DFT results

aqueous cleavage of the Ge-Si bond of GeH-Si at a corner of a ten-atom cage cut from silicon and capped with H, as on a (111) face, with Si elsewhere (a cluster model of SiGe) by HF, direct mechanism with no adduct intermediate, 3 additional explicit waters, etchant concentration 1 mol/L | ωB97M-V/SMD//B3LYP-D4 (remark: this method missed its lab check; the change with temperature is unreliable; ωB97M-V's barriers for Ge and SiGe are far above those from measured etch rates) | Gibbs energy of activation at 80 °C taken as the largest increase from the reactants or any preceding minimum 193.0 kJ/mol | log10 of the reaction rate per bond in 1/s from the Eyring equation at 80 °C with 1 M etchant -15.7
AlH(CH3)2I_ads → AlH(CH3)2_ads + I_ads on aluminum-terminated Al3Ti(110) | harmonic transition-state theory on optB88-vdW//rev-vdW-DF2 (remark: the same calculation in rev-vdW-DF2 missed its lab check on barriers; the path may not begin at the reactant's pose) | log10 of the site-normalized backward rate constant in s⁻¹ at unit coverages, 300 °C 10.8
gas-phase reaction e + SiHFClI → SiFClI + H⁺ + 2e | ωB97M-V//ωB97X-D3(BJ) (remark: not checked against measurements) | thermodynamic energy threshold E_thr at 0 K 17.33 eV
gas-phase ion-pair dissociation e⁻ + GaH2(PH3) → GaH(PH3)⁺ + H⁻ + e⁻ | PBE0-D3(BJ)//ωB97X-D3(BJ) (remark: not checked against measurements) | thermodynamic energy threshold E_thr at 0 K 8.56 eV
interstitial oxygen near the interface between amorphous HfO2 and the underlying amorphous InGaZn4O7, 3.1 Å into the amorphous InGaZn4O7 from interface 1, bonded to 1 Ga + 1 In + 2 Zn at charge 0, bonded to 1 Ga + 1 In + 2 Zn at charge -2 | HSE (remark: one site in one model; this method missed its lab check) | isotropic 17O hyperfine splitting constant of the atom bearing the most spin density, in the -1 charge state -65.7 MHz
methylated amorphous SiO2 with 2.8 Si-CH3/nm² and 1.4 OH/nm² (model of SiOCH), reaction O-H* + RuCpEt(CO)2 → O-RuEt(CO)2* + CpH (RuCpEt(CO)2 = dicarbonyl(cyclopentadienyl)(ethyl)ruthenium) at a full inhibitor layer of acetic acid (bound by AcOH + OH* → C2H3O2* + H2O; 0.7 per nm²), lateral cell area: 1.45 nm² | r2SCAN+rVV10 (remark: one patch of a glass that a learned potential made; the slab may have a lower form) | H–C distance between the reacting atoms in the transition state 1.30 Å | Ru–O distance between the reacting atoms in the transition state 2.10 Å | O–H distance between the reacting atoms in the transition state 1.34 Å | shortest reacting Ru–C distance at the TS (of 5) 2.50 Å | longest of 5 reacting Ru–C distances in the TS geometry 3.27 Å
amorphous Ta2O5 with 4.7 OH/nm², reaction Hf(NMe2)4 → Hf(NMe2)3* + NMe2* (Hf(NMe2)4 = tetrakis(dimethylamido)hafnium), lateral cell area: 1.27 nm² | HSE06-D3(BJ)//r2SCAN+rVV10 (remark: not checked against measurements; one patch of a glass that a learned potential made; the slab has a lower form) | E(adsorbed products) − E(separated reactants) -2.15 eV
amorphous multicomponent oxide with In, Ga and Zn cations in a mole ratio of 2:1:1, O atom (bonded to 1 In, 1 Ga and 1 Zn at 1.84 to 2.05 Å), pristine, quenched model 3 | HSE06 on r2SCAN geometries (remark: such values missed their lab check; a learned potential made the glass) | NQCC C_Q for ¹⁷O 4.63 MHz
the gas-phase reaction SiCl3(OMe) → SiCl3 + OMe | PBE0-D3(BJ) (remark: not checked against measurements) | BDE at 298 K 456.5 kJ/mol | molar reaction entropy Δ_rS_m at 298 K and 1 bar 169 J/(mol K)
ScAl (Pm-3m), interstitial Al, Al-Al dumbbell on Al's site, oriented about ⟨1-10⟩ | r2SCAN + dilute-defect thermodynamics with r2SCAN vibrations (remark: not checked against measurements) | lg c_d at thermal equilibrium, 400 °C, stoichiometric material, c_d per lattice site -21.5 | log10 of the equilibrium defect site fraction (per lattice site) at 400 °C, 0.2 at.% Al excess -19.6 | log10 of the equilibrium defect site fraction (per lattice site) at 400 °C, 0.2 at.% Sc excess -23.2
an isolated pair of neutral Mg and Xe atoms, lowest electronic state found, spin-unrestricted | scalar-relativistic r2SCAN | expectation value of the total spin-squared operator S² at r = 0.5 Å 2.62 | expectation value of the total spin-squared operator S² at r = 0.6 Å 0.00 | expectation value of the total spin-squared operator S² at r = 0.7 Å 0.00 | expectation value of the total spin-squared operator S² at r = 0.8 Å 0.00 | expectation value of the total spin-squared operator S² at r = 0.9 Å 0.00 | expectation value of the total spin-squared operator S² at r = 1 Å 0.00
P-3m1 Pt2Al3(01-12) with one adsorbed Cl atom per cell, 151 Å² surface cell | r2SCAN + Boltzmann transport (remark: this method missed its lab check on pure metals) | 1 − p, with p the Fuchs specularity parameter (0 for specular reflection) 0.553 | ⟨Δρ·d⟩ per surface, average over current directions, thick film 15.97 μΩ cm nm | resistivity size-effect coefficient per surface, Δρ × t, thick-film limit, transport along [2-1-10] 4.33 μΩ cm nm | resistivity size-effect coefficient per surface, Δρ × t, thick-film limit, transport along [01-1-1] 27.77 μΩ cm nm | σ_diff per defect 5.3 Å² | increase in ρt over the clean surface, normalized to 1 defect per nm² 1.52 μΩ cm nm
A-type La2O3, N-H pair (N_O–H_i), lowest-energy configuration for each charge state | HSE (remark: not checked against measurements) | lowest principal value of the force dipole tensor at defect charge q = 0 (positive when it dilates the crystal) 3.5 eV | intermediate eigenvalue of the elastic dipole tensor in charge state 0 (positive for lattice expansion) 5.3 eV | elastic dipole tensor, max. principal value (q = 0, > 0 for expansion) 5.3 eV
amorphous In-Zn oxide (In:Zn = 1:3), O atom (bonded to 1 In and 3 Zn; 3.34 Å from the defect) at an O vacancy (charge 0; the missing O was bonded to 3 In and 1 Zn; nearest metals In at 2.0 Å, In at 2.0 Å, In at 2.7 Å, Zn at 2.7 Å and Zn at 2.9 Å) | LAK on r2SCAN geometries (remark: such values missed their lab check; a learned potential made the glass; it may ionize in a larger cell) | NQCC C_Q for ¹⁷O -2.21 MHz
amorphous In-Zn-O with In:Zn = 2:1, O atom (bonded to 3 In and 1 Zn; 3.28 Å from the defect) at interstitial H (charge +1; as a hydroxyl; nearest metals Zn at 2.4 Å, In at 2.7 Å, In at 2.7 Å, Zn at 2.8 Å and In at 2.9 Å) | r²SCAN (remark: not checked against measurements; a learned potential made the glass; includes a lasting rearrangement of the glass; without the cell's charged background, about 0.2 eV higher per unit of positive charge; with the core hole its sign may differ) | initial-state O 1s core-level shift (CLS) from the mean O binding energy in the defect-free film 0.10 eV | defect-induced initial-state shift in the O 1s binding energy of the same atom 0.07 eV
initially bare W(110), then modified (added Cl: 1.2 per nm²), recoil ejection of Cl from the surface, kick along the outward normal to the Cl atom, which has 3 Cl-W bonds to the surface and is outermost, 0.85 nm² cell at 0 K | r2SCAN molecular dynamics (remark: not checked against measurements) | estimated kinetic energy remaining in the outward motion of Cl once free of the surface, given a recoil of 4.43 eV 0.12 eV | estimated kinetic energy remaining in the outward motion of Cl once free of the surface, given a recoil of 6.26 eV 1.97 eV
boron–platinum neutral-atom pair in isolation, lowest electronic state found, relative to the separated-atom limit | scalar-relativistic MP2 (remark: not checked against measurements) | two-body interaction energy at 0.2 Å separation 6189.1 eV | two-body interaction energy at 0.25 Å separation 3799.8 eV | two-body interaction energy at 0.3 Å separation 2492.8 eV | two-body interaction energy at 0.35 Å separation 1689.9 eV | two-body interaction energy at 0.4 Å separation 1174.2 eV | two-body interaction energy at 0.45 Å separation 837.5 eV
Bi3Se4 (R-3m), r2SCAN structure | PBEsol + Boltzmann transport with a constant relaxation time (remark: the same calculation in r2SCAN missed its lab check on Hall coefficients for a constant mean free path; without dispersion, so weakly bound layers or chains may lie too far apart; so anisotropic that a polycrystal's value can lie far from the mean) | low-field ordinary Hall constant at 295 K for a field applied along the a direction (positive if hole-like) -16.3 ×10⁻¹⁰ m³/C | normal Hall coefficient at 295 K in a weak magnetic field parallel to c (negative for n-type conduction) 10.3 ×10⁻¹⁰ m³/C | orientation-averaged normal Hall coefficient at 295 K (low field, negative for n-type conduction) -7.39 ×10⁻¹⁰ m³/C
the reaction cyclo[CH2CH2CHCHCH]* → CpH* + H* on N/Ti-terminated TiN(100) | optB88-vdW//rev-vdW-DF2 (remark: the same calculation in rev-vdW-DF2 missed its lab check) | intrinsic activation energy of the surface step, from the adsorbed reactant 1.18 eV
Si, Au in an interstitial position (Au_i), spin-polarized, total moment 1 μB at charge state 0 and 0 μB at charge state -1, not the lowest-energy structure but a metastable one at charge state 0 | HISS (remark: one charge is never the lowest (negative U); other motions may carry the capture; the carrier changes its orbital on the way; one vibration describes it poorly; from an extrapolated curve; such barriers missed their lab check, and real ones can be far lower) | hole capture barrier from Marcus theory (initial charge state -1) 0.05 eV
CO on Ru(0001) with 11.8 preadsorbed O atoms per nm², simulation cell of 1.02 nm² in the surface plane | rev-vdW-DF2 (remark: this method missed its lab check on clean surfaces) | chemisorption or physisorption energy (negative if bound) -1.65 eV | adsorption energy penalty vs. the clean surface (positive = weaker binding) 0.38 eV
Cu2O(100) (native Cu oxide model, 5.6 bridging OH/nm²) vs. methylated a-SiO2 (SiOCH model, 2.8 Si-CH3/nm² and 1.4 OH/nm²), initial uptake of bis(ethylcyclopentadienyl)ruthenium after the inhibitor aniline (100 Pa; a full layer wherever it stays), precursor supplied at 10 Pa | transition-state theory on optB88-vdW//r2SCAN+rVV10 (no better than guessing on published processes) (remark: r2SCAN+rVV10 missed its lab check on sticking probabilities; first steps on ideal surfaces, not a film's selectivity; one patch of a glass that a learned potential made; the slab may have a lower form; this approach missed its lab check on selectivity; uptake on SiOCH is rough; uptake on oxidised Cu is rough) | lg of the uptake rate on surface-oxidised Cu relative to that on SiOCH, at 250 °C -15.5 | lg of the uptake rate on surface-oxidised Cu relative to that on SiOCH, at 350 °C -13.7
TiSi2 (Fddd, No. 70), Mo in solid solution, Δμ_i ≤ 0 and vacancy E_f ≥ 0 as the only bounds on the rich limits, no limits from other compounds | RPBE on r2SCAN geometries (remark: not checked against measurements) | activation energy for interstitial diffusion at equilibrium under Ti-rich conditions, referenced to the most stable site 3.73 eV | activation energy for interstitial diffusion at equilibrium under Si-rich conditions, referenced to the most stable site 5.27 eV
clean (110) surface of molybdenum, reaction MoCl5 → MoCl4* + Cl* at a full inhibitor layer of p-toluidine (bound by toluidine → C7H8N* + ½ H2; 2.0 per nm²), less one molecule per cell,, lateral cell area: 1.54 nm² | rev-vdW-DF2//r2SCAN+rVV10 (remark: not checked against measurements; other bonds change too) | E(adsorbed products) − E(separated reactants) -7.21 eV